{"formula": "H₂O adsorbed on a (111) rhodium surface already carrying 1.9 acetylacetonate groups per square nanometer", "case": "1.57 nm² cell, acac: acetylacetonate", "xc": "RPBE//rev-vdW-DF2", "remark": "the same calculation in rev-vdW-DF2 missed its lab check on clean surfaces", "adsorbate binding energy (negative = attractive) [eV]": -0.19}
{"formula": "RhCl(CO)₂ adsorbed on the Si-terminated (011) surface of MnP-type RhSi (axes b < a < c) with 7.6 I per nm² adsorbed beforehand", "case": "1.58 nm² of surface per periodic cell", "xc": "optB88-vdW//rev-vdW-DF2", "remark": "the same calculation in rev-vdW-DF2 missed its lab check on clean surfaces", "adsorbate binding energy (negative = attractive) [eV]": -1.44}
{"formula": "HF* on Al/Cu-terminated η2-CuAl(001), Miller indices in the b < c < a setting", "xc": "RPBE//rev-vdW-DF2", "remark": "the same calculation in rev-vdW-DF2 missed its lab check", "adsorbate binding energy (negative = attractive) [eV]": -0.16}
{"formula": "CH3CH2I adsorbed on Ir(111) precovered with 11.6 F per nm²", "case": "1.03 nm² cell", "xc": "RPBE//rev-vdW-DF2", "remark": "the same calculation in rev-vdW-DF2 missed its lab check on clean surfaces", "adsorbate binding energy (negative = attractive) [eV]": -1.13, "E_ads − E_ads(clean surface), positive if weaker [eV]": -0.98}
{"formula": "Mo(CO)₆ on mono-F-terminated Si(100)-(2×1), both dimer atoms carrying one F each", "case": "coverage 0.85 × 10¹⁴ cm⁻², molecular state", "xc": "HSE06-D3//r2SCAN+rVV10", "remark": "not checked against measurements", "electronic adsorption energy ΔE_ads, exothermic negative [eV]": -0.65}
{"formula": "SiH₂Cl₂ adsorbate on a fluorinated wz-ZnO(0001) slab with 5.6 bridging F per nm²", "case": "coverage 0.92 × 10¹⁴ cm⁻², molecular state", "xc": "rev-vdW-DF2//r2SCAN+rVV10", "remark": "not checked against measurements; the slab has an unscreened polarization field; at best metastable, as a reacted form is lower in r2SCAN+rVV10; a bond of the surface opens", "electronic adsorption energy ΔE_ads, exothermic negative [eV]": -0.88}
{"formula": "MeOH adsorbed on hydroxylated monoclinic ZrO2(-111), with 2.3 terminal OH, 2.3 bridging OH and 2.3 H2O per nm²", "case": "coverage 0.75 × 10¹⁴ cm⁻², molecular state", "xc": "RPBE-D3//r2SCAN+rVV10", "remark": "not checked against measurements", "electronic adsorption energy ΔE_ads, exothermic negative [eV]": -0.90}
{"formula": "atomic N adsorbed on bare anatase TiO2(001)", "case": "coverage 0.78 per nm²", "xc": "rev-vdW-DF2//r2SCAN+rVV10", "remark": "not checked against measurements; the real surface's reconstruction is left out; the surface is metastable, as it has a lower form; a bond of the surface opens", "electronic adsorption energy ΔE_ads, exothermic negative [eV]": -3.21, "adsorption energy E_ads, with ½ E(N₂) as the adsorbate reference [eV]": 1.95}